When the band of the bend of OH bonded to two Al (the highest in wavenumber of 4 such; one mode per cell) at the reacting site after the step O-H* + Si(nPr)Cl3 → O-Si(nPr)Cl2* + HCl on hydroxylated α-Al2O3(0001), with 15.3 bridging OH per nm² (1.4 nm² cell) is calculated with r2SCAN+rVV10 (remark: such values missed their lab check in r2SCAN+rVV10; the product may have lower forms), the harmonic wavenumber is 1085 cm-1 and the harmonic wavenumber with D in place of H is 797 cm-1.
When the reaction Ru(cymene)(chd)* → Ru(chd)* + cymene* on Ru(10-15) precovered with 5.9 O per nm² (1.69 nm² cell, chd: 1,3-cyclohexadiene, cymene: p-cymene) is calculated with harmonic transition-state theory on optB88-vdW//rev-vdW-DF2 (remark: the same calculation in rev-vdW-DF2 missed its lab check on clean surfaces' barriers; the barrier may be far too high, as the path may not begin at the reactant's lowest pose; the layer rearranges into a higher form than its reference, and a lower one may exist; the search may have missed a lower arrangement of the layer; the path may rise further; only an estimate, as no saddle converged; may be too fast, as any rise to the separated fragments isn't counted), the log10 of the reaction probability per collision from the gas (300 °C, if the layer doesn't block it) is 0.0.
When Ti substituting for Ni at the coincidence interface of Si-terminated NiSi2(111) with O-terminated α-quartz SiO2(0001) (one solute atom per 0.88 nm², matched at 7:4 surface cells, rotated by 19.1°, SiO2 strained by 2.4% and 2.4%) is calculated with RPBE (remark: the same calculation in r2SCAN missed its lab check; an idealized interface, with no sites tried inside the SiO2; the partner has distorted; the two sides sheared, so it depends on the coverage; the conductor would break within itself first; the bare oxygen-rich face may have a lower form), the Rice-Wang change in the work of separation per solute atom (negative if embrittling) (solute on the NiSi2 fracture surface) is -1.09 eV.
When RuCp2 adsorbed on fluorinated bixbyite Y2O3(111), with 9.3 F per nm² (coverage 0.52 per nm², intact) is calculated with r2SCAN+rVV10 (remark: one of several forms of this termination), the deformation energy of the surface is 0.09 eV, the deformation energy of the adsorbate is 0.01 eV, the interaction energy of the deformed adsorbate and surface is -0.74 eV and the nonlocal dispersion term of the adsorption energy is -0.35 eV.
When S_O-Zr_Si in alpha-quartz silica (net spin 1 μB at charge -1 and 0 μB at charge -2) is calculated with r2SCAN (remark: it has rearranged away from the named sites; one vibration describes it poorly; such values missed their lab check), the Huang Rhys factor (charge -1, from the geometry of charge -2) is 100, the effective phonon energy (charge -1, along the -1/-2 configuration coordinate) is 17 meV, the effective phonon energy (charge -2, along the -1/-2 configuration coordinate) is 26 meV and the emission width at 0 K (hole capture at charge -2) is 0.60 eV.
When a single Nb adatom on Al(100) is calculated with r2SCAN+rVV10 (remark: the adatom is metastable, as it's lower once it enters or rearranges the surface; functionals disagree on its spin), the energy change on exchange with a surface atom is -1.834 eV.
We ran RPBE on r2SCAN+rVV10 geometries on a shorted capacitor of polar (Pca21) HfO2 (001) between Mo(110) electrodes (8 cation planes thick, bcc Mo strained to fit the film, abrupt single-domain model, polarization counted from cubic fluorite, with 1/2 N added for each outermost cation at its top interface, polarized toward the top interface) (remark: not checked against measurements; includes any change in the interface's reconstruction) and found that its energy change from the stoichiometric interface (relative to N2 at 0 K, uncorrected) is -1.40 eV per N added.
When an O atom (bonded to 3 Ga; 3.88 Å from the defect) at interstitial H (charge +1; as a hydroxyl; nearest metals Ga at 2.3 Å, Ga at 2.4 Å, Ga at 2.7 Å, Ga at 2.7 Å and Ga at 3.0 Å) in Ga2O3 (amorphous) is calculated with r2SCAN (remark: not checked against measurements; a learned potential made the glass; without the cell's charged background, about 0.2 eV higher per unit of positive charge; with the core hole its sign may differ), the initial-state O 1s binding-energy shift (relative to its element's mean in the defect-free film) is 0.65 eV and the initial-state O 1s binding-energy shift (relative to the same atom without the defect) is 0.26 eV.